Calculated properties

RPBE gives SiC (space group F$\bar{4}$3m) (under (111)[1$\bar{1}$0] shear, all other stress components relaxed) a shear stress (true) at 42% applied shear strain of 27.9 GPa.

r²SCAN+rVV10 predicts that monoclinic (P21/c) ZrO2 with Sn on 3.12% of the cation sites and uncompensated vacancies on 3.12% of the O sites (stress-free, one quasi-random Zr31SnO62 cell) has an ECN of Sn of 2.2, a mean bond length of tin atoms of 2.289 Å, an ECN of Zr of 6.6, a mean bond length of zirconium atoms of 2.138 Å, an ECN of O of 3.4 and a mean bond length of oxygen atoms of 2.140 Å.

transition-state theory on r²SCAN+rVV10 gives the reaction N-H* + Hf(OiPr)4 → N-Hf(OiPr)3* + iPrOH (Hf(OiPr)4 = tetraisopropoxohafnium) on amorphous Si3N4 with 4.3 NH2 and 4.3 NH per nm² (2.33 nm² cell, gas at 10 Pa) (remark: this method missed its lab check on sticking probabilities; its edge-sharing tetrahedra may be unusually reactive; one patch of a glass that a learned potential made; the slab has a lower form) an activation energy for reaction out of the adsorbed state from the Arrhenius equation at 250 °C of 0.78 eV, a log10 A (s⁻¹), reaction from the adsorbed state, 250 °C of 13.4, a log10 of the forward rate constant from the adsorbed state (s⁻¹) at 250 °C of 5.8, a log10 of the backward rate constant (s⁻¹) at 250 °C of 12.6 and a log10 of the reaction probability per impingement at T = 250 °C of 0.0.

HSE06 gives substitutional Fe (FeGe) in diamond-cubic Ge (space group Fd$\bar{3}$m) (total magnetic moment 5 μB for q = -1 and 4 μB for q = -2) a configuration coordinate displacement ΔQ for the -1/-2 transition of 0.92 amu^½ Å and a maximum atomic displacement between charge states -1 and -2 of 0.02 Å.

PBEsol on r²SCAN+rVV10 geometries predicts that a zero-bias junction of w-Al$_{0.75}$Sc$_{0.25}$N(0001) with Si-terminated NiSi$_2$(111) on both sides (8 cation planes thick, ordered alloy with zigzag chains of the rarer cation, fluorite-type NiSi2 strained to fit the film, abrupt single-domain model) (remark: the same calculation in HSE06 missed its lab check) has an n-type SBH (polarization away from the interface) of 1.82 eV, a φ$_{Bn}$ at the interface where P points from the film into the electrode of 1.72 eV, a hole injection barrier at the electrode from which the polarization points away of 1.69 eV and a hole SBH at the interface on the head side of the polarization vector of 1.79 eV.

r2SCAN predicts that a Ga atom (bonded to 4 O; 3.45 Å from the defect) at interstitial H (charge -1; as a hydroxyl; nearest metals Zn at 2.4 Å, Zn at 2.4 Å, In at 2.5 Å, Ga at 2.6 Å and In at 2.6 Å) in non-crystalline InGaZnO$_4$ formed by cooling at 270 kelvin per picosecond (remark: not checked against measurements; a learned potential made the glass; metals trap two of the electrons, and in HSE06 such forms are almost never as stable as charge +1; without the cell's charged background, about 0.2 eV higher per unit of positive charge; with the core hole its sign may differ) has a ΔE$_B$(Ga 1s, initial state) with respect to the pristine-film Ga average of -0.46 eV and an initial-state gallium 1s core-electron binding energy minus that of the same atom without the defect of -0.25 eV.

r²SCAN+rVV10 on rev-vdW-DF2 geometries gives an ordered monolayer of the thiol C4H10S (R-SH → RS* + ½ H2, R = butyl) on clean iridium (111) surface (packing density 3.93 molecules/nm², 1 per supercell) (remark: not checked against measurements; a thicker slab probably binds a little more strongly) a ΔE$_{rxn}$ per molecule (vs uncoated surface + gas, negative if favourable) of -2.19 eV.

HSE06//r²SCAN+rVV10 predicts that the removal of one surface atom as ZnF2(g) on wurtzite ZnO(0001) slab prefluorinated with 5.6 bridge-site F/nm² and then modified by substituting 2 F for each of 3.7 O/nm² (A = 1.08 nm² per surface cell) (remark: not checked against measurements; an upper bound; the polar slab has an unscreened field) has an energy cost of removal at the easiest site found, with any ligands abstracted from the surface of 2.95 eV.

rev-vdW-DF2//r²SCAN+rVV10 gives the removal of one surface atom as SiBr(g) on Si(100)-(2×1), with one H on each dimer atom, after replacing 6.8 H per nm² by Br (1.18 nm² cell) (remark: not checked against measurements; an upper bound) an energy cost of removal at the easiest site found, with any ligands abstracted from the surface of 5.69 eV.

ωB97M-V//ωB97X-D3(BJ) gives the reaction SOCl$_2$(g) → SCl$_2$(g) + O(g) (remark: not checked against measurements) a bond cleavage energy at 0 K of 4.31 eV.

PBEsol on r²SCAN geometries predicts that amorphous Si$_3$N$_4$ with one added Sr atom (total cell charge 0, mean over cells of the lowest-energy site) (remark: not checked against measurements; a learned potential made the glass; the guest binds to a flaw of the glass in some cells) has an E$_{sol}$ vs. bulk Sr of -1.86 eV and a solution energy relative to a free Sr atom of -3.68 eV.

r²SCAN molecular dynamics gives the recoil ejection of H from the surface of Si0.5Ge0.5(100), with OH on each dimer's Si and H on its Ge, on alternate sides of the row (kick along the outward normal to the H atom, which has 1 H-O bond to the surface and is outermost, 1.22 nm² cell at 0 K, one trajectory after a recoil of 5.239 eV) an instantaneous E$_k$ of H in the surface-normal direction at 1.81 fs of 3.36 eV, an instantaneous E$_k$ of H in the surface-normal direction at 4.31 fs of 1.06 eV, an instantaneous E$_k$ of H in the surface-normal direction at 9.4 fs of 0.27 eV and an instantaneous E$_k$ of H in the surface-normal direction at 17.12 fs of 0.19 eV.

r²SCAN-D4//ωB97X-D3(BJ) gives the gas-phase ion-pair formation e⁻ + RhCp(OH2) → RhCp⁻ + H2O⁺ + e⁻ (remark: not checked against measurements) a thermochemical threshold at 0 K of 12.26 eV.

r²SCAN on HSE06 geometries gives interstitial Na in alpha-quartz SiO2 (space group P3221) (charge 0, spin 1/2, about C1 symmetry, nucleus: O with 2 Si at 1.60 to 1.61 Å, 3.75 Å from the atom with the most spin) (remark: this charge is never the stable one; in a test radical the isotropic part was over 25% off the all-electron value) a ¹⁷O A$_{iso}$ of -13.4 MHz and a ¹⁷O dipolar hyperfine coupling T (A∥ = a$_{iso}$ + 2T) of -1.07 MHz.

HSE06 gives Bi-for-Se substitution in suspended single-layer SnSe with puckered (phosphorene-like) structure (remark: such values missed their lab check) an E(+1/0) - E$_{VBM}$ of 0.38 eV, a donor ionization energy (+1/0) of 1.22 eV, a (+1/0) charge transition level relative to the vacuum level of -4.39 eV, an acceptor ionization energy (0/-1) of 0.61 eV, an E$_{CBM}$ - E(0/-1) of 0.99 eV and a (0/-1) charge transition level relative to the vacuum level of -4.16 eV.

transition-state theory on optB88-vdW//r²SCAN+rVV10 gives the reaction O-H* + Ru(EtCp)2 → O-Ru(EtCp)* + EtCpH (Ru(EtCp)2 = bis(ethylcyclopentadienyl)ruthenium) at a full inhibitor layer of bis(dimethylamino)dimethylsilane (bound by SiMe2(NMe2)2 + H* → SiC4H12N* + C2H7N; 1.8 per nm²), less one molecule per cell, on a-Al$_2$O$_3$ with a surface OH coverage of 7.2 per nm² (in-plane cell area 1.11 nm², pressure of the gas 10 Pa) (remark: not checked against measurements; an unconfirmed saddle; one patch of a glass that a learned potential made; the slab has a lower form; with estimated vibrations) an activation energy for reaction out of the adsorbed state from the Arrhenius equation at 250 °C of 1.78 eV, a log10 of the forward rate constant from the adsorbed state (s⁻¹) at 250 °C of -5.1, a log10 of the backward rate constant (s⁻¹) at 250 °C of 10.5 and a log10 of the reaction probability per impingement at T = 250 °C of -11.1.

LAK on r²SCAN geometries predicts that an In atom (bonded to 5 O; 3.66 Å from the defect) at interstitial H (charge +1; as a hydroxyl; nearest metals Ga at 2.4 Å, In at 2.7 Å, Ga at 2.8 Å, In at 2.8 Å and In at 2.8 Å) in amorphous 4:2:3 indium-gallium-zinc oxide (remark: such values missed their lab check, which had only other elements; a learned potential made the glass) has a C_Q(¹¹⁵In) of 102 MHz.

ωB97M-V//ωB97X-D3(BJ) predicts that the gas-phase oxidative addition RhCl(CO)2 + N2H4 → Rh(NH2)2Cl(CO)2 (remark: this method missed its lab check on transition metals' reaction enthalpies) has a heat of reaction ΔH at 298 K of -32.2 kJ mol⁻¹, a ΔG$_{rxn}$ (100 °C, 1 bar) of 28.2 kJ mol⁻¹, a ΔG$_{rxn}$ (200 °C, 1 bar) of 44.1 kJ mol⁻¹, a ΔG$_{rxn}$ (300 °C, 1 bar) of 59.6 kJ mol⁻¹ and a ΔG$_{rxn}$ (400 °C, 1 bar) of 74.8 kJ mol⁻¹.

B2GP-PLYP-D3(BJ)//ωB97X-D3(BJ) gives the gas-phase ion-pair formation e⁻ + SnMe(CF3) → SnMe⁺ + CF3⁻ + e⁻ (remark: not checked against measurements) a thermochemical threshold at 0 K of 7.50 eV.

PBE0-D3(BJ)//ωB97X-D3(BJ) gives the reaction GaH(OH$_2$)(g) → Ga(OH$_2$)(g) + H(g) (remark: not checked against measurements) a bond cleavage energy at 0 K of 2.74 eV.

r²SCAN ΔSCF gives an In atom (with a share of the trapped electrons; neighbours O at 2.04, 2.15, 2.28 and 2.29 Å; nearest metal In at 2.78 Å; 2.05 Å from the defect) at an O vacancy holding one H (charge -1; as H on metal; the missing O was bonded to 3 In and 1 Zn; nearest metals In at 2.0 Å, In at 2.1 Å, Zn at 2.3 Å, In at 2.5 Å and Zn at 3.3 Å) in amorphous 2:1:1 indium-gallium-zinc oxide (remark: not checked against measurements; a learned potential made the glass; it may ionize in a larger cell; metals trap two of the electrons, and in HSE06 such forms are almost never as stable as charge +1; includes a lasting rearrangement of the glass; without the cell's charged background, about 0.2 eV higher per unit of positive charge) an E$_B$(In 3d) − ⟨E$_B$(In 3d, defect-free film)⟩ of -0.39 eV.

r2SCAN predicts that an additional Sr atom in F-doped silica glass (SiOF) with 7% F (+2 charge state, average over supercells) (remark: the glass is a bond-switching model) has a Sr Bader charge, initial configuration of migration of 1.78 e, a net spin moment at the initial site of the migration path of 0 μ_B, a distance between Sr and the closest neighboring atom in the initial configuration for migration of 2.55 Å and a deformation energy of the glass, initial site of the hop of 1.22 eV.

ωB97X-D3(BJ) predicts that the addition MoO$_2$F$_2$(g) + CH$_3$OH(g) → Mo(OHCH$_2$O)(OH)F$_2$(g) has a Δ$_r$S(298 K, 1 bar) of -147.2 J/(mol K) and a ZPE contribution to the enthalpy of reaction of 7.6 kJ mol⁻¹.

r2SCAN gives Ba3Al2Ge2 (space group Immm) (r2SCAN structure, axes a < b < c) a specific Sharvin conductance, (111) plane of 0.221 ×10¹⁵ S/m².

RPBE//rev-vdW-DF2 predicts that the reaction CH3C(CH)C(CH3)CHO* → CH3C(C)C(CH3)CHO* + H* on Ru(10-15) (remark: not checked against measurements) has a Δ$_r$E for separately adsorbed species of -0.75 eV.

r²SCAN+rVV10 gives a free-standing ZrO$_2$ slab (parent phase: polar orthorhombic Pca21, orientation: (011), cation layers: 4) (polarization along c, 1 F⁻ adsorbed on the positive surface and 1 O replaced by F on the negative surface per 38 Å² cell) (remark: not checked against measurements) a specific surface energy (mean of both faces, relative to the crystal and free HF and H2O at 0 K) of 1.03 J m⁻², an excess energy over the bulk monoclinic (P21/c) polymorph and free HF and H$_2$O molecules at 0 K of 641.5 meV per cation, a ΔE$_{bulk}$ of the parent phase relative to the m-phase (P21/c) of 34.8 meV per cation and a vacuum level (VL) offset of the +P face with respect to the −P face of 1.80 eV.

r²SCAN+rVV10//rev-vdW-DF2 predicts that the reaction Ni(Me-amd)2* + H* → Ni(Me-amd)* + HMe-amd* on Ni/Si-terminated NiSi(111) (HMe-amd: N,N'-dimethylacetamidine, Me-amd: N,N'-dimethylacetamidinate) (remark: this method puts whole depositions too far uphill) has a Δ$_r$E for separately adsorbed species of -0.96 eV.

harmonic transition-state theory on optB88-vdW//rev-vdW-DF2 predicts that the reaction AlH2(Cp)* → AlH(Cp)* + H* on Al-terminated θ-CuAl2(001) (remark: the same calculation in rev-vdW-DF2 missed its lab check on barriers; the saddle is mainly another motion than the bond's breaking) has a log10 of the rate constant of the forward reaction in s⁻¹ at 200 °C of 6.8, a log10 of the rate constant of the forward reaction in s⁻¹ at 300 °C of 8.0, a log10 of the rate constant of the forward reaction in s⁻¹ at 400 °C of 8.8, a log10 of the site-normalized backward rate constant in s⁻¹ at unit coverages, 300 °C of 8.8 and a log10 of the reaction probability per gas-surface collision at 300 °C of 0.0.

RPBE on rescaled PBEsol geometries predicts that Ta(310) (space group Im$\bar{3}$m) (off-cut from (110), not reconstructed) (remark: not checked against measurements) has a workfunction of 3.68 eV. Experimentally, Ta (Im-3m) has a work function of 4.2 eV (thermionic cathode).

HSE06 gives B on Ge's site in α-quartz GeO2 (space group P3121) (charge +1, spin 1, about C1 symmetry, nucleus: O with 1 B at 1.38 Å and 1 Ge at 1.76 Å, 2.38 Å from the atom with the most spin) (remark: a lower, rearranged state exists) a ¹⁷O A$_{iso}$ of -6.22 MHz, a ¹⁷O dipolar hyperfine coupling T (A∥ = a$_{iso}$ + 2T) of 3.23 MHz, a nuclear quadrupole coupling constant of ¹⁷O of -7.20 MHz, a nuclear quadrupole coupling asymmetry η of 0.46, a net spin within the atom's Voronoi cell of 0.076 electrons and a net s-electron spin within the atom's projector augmented-wave sphere of 0.002 electrons.

PBEsol (partly with r²SCAN force constants) + T-matrix and Boltzmann transport predicts that an Al substitutional on Ga (AlGa) in beta-Ga$_2$O$_3$ (tetrahedral Ga site, neutral charge state, directionally averaged) (remark: the same calculation in r2SCAN missed its lab check) has a critical defect concentration for a 10% drop in κ$_L$ at room temperature of 2.9e+20 per cm³.

PBEsol + Landauer transport predicts that the Σ5 (310)[001] symmetric tilt CSL boundary of an L1_2 Al$_3$Sc bicrystal with nitrogen in interstitial boundary sites (boundary loaded with 1.89 solute atoms per nm²) (remark: the same calculation in r2SCAN missed its lab check on pure metals' clean boundaries; may not be converged) has an impurity-induced excess boundary resistance (resistance × area) of 0.47 fΩ m², a specific resistance (resistance × area) of 2.23 fΩ m², a mean probability of electron backscattering at the interface of 56.4 % and a conductance per area from the Landauer formula of 0.2531 ×10¹⁵ S/m².